DFT results

We ran optB88-vdW on AsI3 (space group R-3) (remark: it relaxed far from the starting structure) and found that its lattice parameter a is 7.179 Å and its unit-cell parameter c is 20.275 Å. In experiments on it, a = 7.193, c = 21.372 Å. We ran HSEsol on rock salt NZr (space group Fm-3m, no. 225) and found that its lattice parameter a is 4.536 Å. Measurements on it find a = 4.585 Å (fcc metal lattice, 298 K).